Simulation summary

Calculations on PbSn2O6 in P4_2/mnm with DD-RSH-CAM with spin-orbit coupling yield a theoretical Eg^dir − Eg (DD-RSH-CAM) of 0.01 eV.

With HSE, we obtain for ZnGaAsS in R3m a volume per atom of 22 Å3/atom.

Calculations on chalcopyrite ZnSnN2 in I-42d with QSGW with the vertex yield a bandgap Eg (QSGW + vertex) of 1.64 eV and a smallest direct gap in vertex-corrected quasiparticle self-consistent GW of 1.64 eV.

Calculations on Na2Cd3SnO6 in P3_112 with HSE yield a net magnetic moment μ of 0.0 μB/atom.

With r2SCAN+U, we obtain for Li2VO2F in P-3m1 a crystal density of 3.70 g cm⁻³ and an energy relative to competing phases of 4 meV/atom.

Calculations on Sc2Be2Se in P-6m2 with GGA-PBEsol yield a volume per atom of 16 Å3/atom.

Calculations on the TiSnO4 (102) surface in I-4m2 with r²SCAN yield a surface energy γ of 1.2 J/m².

With AMSET without the carriers' screening of phonons (r2SCAN's bands fitted to HSE06's, with spin-orbit coupling), we obtain for Ag2CdSnSe4 in Pc a POP share of the total hole scattering rate at room temperature (pure crystal) of 93 %, a ratio of the maximum p-type power factor along the best axis to the worst-axis power factor at the same carrier concentration (AMSET, 300 K) of 1.1, a doping-optimised p-type AMSET power factor along the most favourable axis at room temperature of 6.4 μW/(cm K²), a p-type conductivity at p = 10¹⁹ cm⁻³ and 300 K (AMSET) of 33 S/cm and a μp from AMSET at room temperature and 10¹⁹ holes/cm³ of 21 cm2/V·s.